compound; symmetry; system; functional; remark; gallium-69 contact hyperfine constant [MHz]; dipolar hyperfine coupling T(⁶⁹Ga) (A∥ = A_iso + 2T) [MHz]
wurtzite gallium mononitride; P6_3mc, #186; In atom occupying a Ga lattice site adjacent to a Ga-site vacancy, charge -1, spin 1, about Cs symmetry, nucleus: Ga with 4 N at 1.92 to 1.96 Å, 1.92 Å from the atom with the most spin, mean of 2 alike; r2SCAN on HSE06 geometries; "the isotropic part lacks core polarization; in a test radical the isotropic part was over 25% off the all-electron value"; -51.5; 0.48